DFT results

TiN(001)/a-SiO₂/TiN(001) (+1.7 O/nm²), Ti atom (bonded to 1 H at 1.74 Å and 6 N at 2.13 to 2.19 Å; bonded to the added H; 2.2 Å into the electrode from the electrode's outer plane) at interstitial H (3.2 Å into the electrode from the electrode's outer plane) in a stack | DFT-r2SCAN (remark: one small model of the interface) | Bader charge of Ti (ground state) 1.77 e
Si₀.₅Ge₀.₅(100)-(2×1) slab whose dimer atoms each carry one Cl, Cl atom (bonded to Si of the surface; Cl-surface Si 2.06 Å) of reacted Cl2 (split into 2 × Cl (on Si)), 0.82 nm⁻² coverage | PBEsol ΔSCF on r²SCAN+rVV10 geometries (remark: not checked against measurements; one random arrangement of the alloy; other products may be lower) | core-level Cl 2p3/2 binding-energy shift (relative to Cl bonded to Cl in gaseous Cl2) -3.24 eV
gas-phase ligand exchange MoO2(acac)2 + Al(CH3)2Cl → MoO2(acac)Cl + Al(acac)(CH3)2, acac: acetylacetonate | ωB97X-D3(BJ) | Mo-O distance (reacting bond in the first reactant) 2.00 Å | Mo-O Mayer bond order (reacting bond in the first reactant) 0.95 | Hirshfeld charge on the Mo in the first reactant 0.93 e | Al-Cl distance (reacting bond in the second reactant) 2.11 Å | Al-Cl Mayer bond order (reacting bond in the second reactant) 1.14 | Hirshfeld charge on the Al in the second reactant 0.58 e
tungsten (W) [Pm3̄n, #223], A15 phase, under uniaxial tensile stress along [110] | DFT-r2SCAN (remark: past the first instability in r2SCAN) | transverse strain (along [001], at 17.5% tensile strain) -2.6 % | transverse strain (along [001], at 20% tensile strain) -2.9 % | transverse strain (along [001], at 22.5% tensile strain) -3.2 % | transverse strain (along [001], at 25% tensile strain) -3.5 %
a-SiO₂ (4.1 OH/nm²), band of the O-H stretch of weakly hydrogen-bonded OH bonded to Si (2 modes per cell) at the reacting site before the step O-H* + O-MoOCl3* → (O)2MoOCl2* + HCl (earlier: MoOCl4 binds at O-H and loses Cl as HCl), 1.5 nm² supercell | r²SCAN+rVV10 (remark: such values missed their lab check in r2SCAN+rVV10; one small patch, and a learned potential made the glass; rough for a hydrogen-bonded group) | anharmonic wavenumber (Morse estimate) 3544 cm-1
hydrogenated amorphous silicon carbonitride (SiCN:H) with 21% H (modelled as Si46N32C26H28), reaction Si-H + HCl → Si-Cl + H2 of one molecule with one Si-H bond, at one 1.5 Å bond picked as typical, with the attacked Si bonded to H at 1.50, C at 1.82, C at 1.84 and C at 1.88 Å, and the leaving H to 1 Si | r²SCAN+rVV10 (remark: the glass is a bond-switching model; this glass's gap and easiest reactions may be those of defects) | zero-point correction to the reaction energy (from the free gas and the empty glass, with the by-product removed to the gas) -0.10 eV
bare β-Ga₂O₃ (010) surface, surface Ga atom (bonded to 4 O; 0.3 Å below the adsorbate-free surface's top heavy atom) beside intact adsorbed hexafluoroacetylacetone (enol), 0.73 nm⁻² coverage | HSE06 ΔSCF on r²SCAN+rVV10 geometries (remark: its lab check passed, but had no case like this; the surface is metastable, as it has a lower form; its calibration, in a metal, may not carry over; at best metastable, as a reacted form is lower; a bond of the surface opens) | core-level Ga 2p3/2 binding energy (from the vacuum level of the adsorbate-free surface, calibrated to one measured line) 1123.67 eV
aluminum nitride (AlN), Ca substituting for Al adjacent to Sc substituting for Al, charge 0, spin 1/2, about C1 symmetry, nucleus: N with 4 Al at 1.85 to 1.90 Å, 2.78 Å from the atom with the most spin | r²SCAN on HSE06 geometries (remark: in a test radical the isotropic part was over 25% off the all-electron value) | isotropic ¹⁴N hyperfine coupling a 5.38 MHz | axial ¹⁴N hyperfine coupling b (A∥ = a + 2b) 4.06 MHz